Simulation summary

r2SCAN+rVV10 run on CdRuCl6 in C2/m finished: V_zz at the Cd nucleus = -5.24 ×10²¹ V/m², asymmetry parameter η of the Cd EFG tensor = 0.11, V_zz at the Ru nucleus = -20.8 ×10²¹ V/m², asymmetry parameter η of the Ru EFG tensor = 0.00, magnitude of e²qQ/h at the Ru site = 232 MHz, highest nuclear quadrupole resonance frequency of ruthenium = 69.6 MHz
r2SCAN run on Sc6NiRu in I4/mmm finished: average spin moment per Ni atom including induced moments = 0.73 μ_B
r2SCAN+rVV10 run on BaBSe3 in C2/m finished: cell volume per atom = 28.7 Å³ per atom
r2SCAN run on Zr5Ga2Si2 in Cmce finished: DOS at E_F = 0.62 per eV per atom
r2SCAN+rVV10 run on HgAl2Te3Se in P1 finished: calculated minimum direct band gap with spin-orbit coupling = 1.37 eV
r2SCAN+rVV10 run on AuSn3Te2 in I4/mmm finished: worst-axis ρ_0λ = 19.6 ×10⁻¹⁶ Ω m²
r2SCAN run on ZrCo6Ge6 in Immm finished: L* value = 73, color coordinate a* = 0.00, colour coordinate b* = -2, C*_ab = 2
r2SCAN+rVV10 shifted to the HSE06 gap run on C12H12CdO6 in C2221 finished: absorption threshold for vertical transitions at α = 1 μm⁻¹ = 3.47 eV, calculated absorption onset relative to the band gap = 0.16 eV, absorption threshold for vertical transitions at α = 10 μm⁻¹ = 3.56 eV, absorption coefficient at 589 nm from direct transitions = 0.00 per μm, ideal solar cell efficiency η (thickness L = 0.5 μm, direct absorption) = 1.3 %
r2SCAN run on YPt5Sb in P4/mmm finished: rigidity modulus = 57.7 GPa, elastic modulus = 156 GPa, Poisson's ratio ν = 0.35, mass per unit volume = 15.5 g cm⁻³, bulk modulus −V(∂P/∂V) = 180 GPa, Ranganathan–Ostoja-Starzewski anisotropy index = 0.26
r2SCAN+rVV10 run on manganese bismuth telluride in R-3m finished: pressure coefficient of the band gap dE_g/dP = -165 meV/GPa, calculated dE_g/d ln V = 5.13 eV, calculated change in the smallest direct energy gap per unit volumetric strain = 3.46 eV, slope of ln(magnetic moment) vs. ln(volume) = 0.09, bulk modulus −V(∂P/∂V) = 31.1 GPa
HSE06 run on CsAu2F7 in C2/c finished: calculated smallest direct gap = 4.05 eV, calculated fundamental gap including spin–orbit effects = 3.91 eV, calculated minimum direct band gap with spin-orbit coupling = 3.94 eV
r2SCAN run on GaTiV3Se8 in R3m finished: V_zz at the Ga nucleus = 0.38 ×10²¹ V/m², asymmetry parameter η of the Ga EFG tensor = 0.00, magnitude of e²qQ/h at the Ga site = 1.57 MHz, highest nuclear quadrupole resonance frequency of gallium = 0.783 MHz, V_zz at the Ti nucleus = 0.82 ×10²¹ V/m², asymmetry parameter η of the Ti EFG tensor = 0.00